At the r2SCAN meta-GGA level, the Ru (20-21) GB decorated with C on the contracted substitutional site shows an E_seg per defect of -0.0354 eV, an interfacial energy of the grain boundary of 0.991 J m-2, an excess volume per unit grain boundary area of 0.440 Å and a RA product of 0.7603 fΩ m².
At the PET-MAD (a learned potential) level, the C-doped Cu Σ17(530) grain boundary (interstitial site 3 + open substitutional site) shows an E_seg per defect of -0.326 eV, an interfacial energy of the grain boundary of 0.626 J m-2 and an excess volume per unit grain boundary area of 0.577 Å.
At the PET-MAD (a learned potential) level, a (11-23) grain boundary in Ru with S for its tight atom shows an E_seg per defect of -1.76 eV, an interfacial energy of the grain boundary of 0.601 J m-2 and an excess volume per unit grain boundary area of 0.633 Å.
At the r2SCAN (VASP, on a learned potential's structure, coarse mesh) level, a Σ9(221) grain boundary in Cu with substitutional S at the tight site shows an E_seg per defect of -0.433 eV.
At the PET-MAD (a learned potential) level, the O-doped Cu Σ5(210) GB (interstitial site 1 + loose-site substitution + tight-site vacancy) shows an E_seg per defect of -1.14 eV, an interfacial energy of the grain boundary of -1.54 J m-2 and an excess volume per unit grain boundary area of 1.56 Å.
At the r2SCAN meta-GGA level, a (11-22) GB in Ru with O inserted in interstice 1 shows an E_seg per defect of -0.376 eV, an interfacial energy of the grain boundary of 0.53 J m-2, an excess volume per unit grain boundary area of 0.342 Å and a RA product of 0.5447 fΩ m².